Calculations on FeC6Ge2N6 (#147) with SOGGA11 yield a directional harmonic mean hole mass ⟨1/mh*⟩⁻¹ of 4.352 m_e.
Calculations on nitrogen (#71) (at 3 GPa) with rev-vdW-DF2 (remark: doubtful) yield a directional harmonic mean hole mass ⟨1/mh*⟩⁻¹ of 3.728 m_e.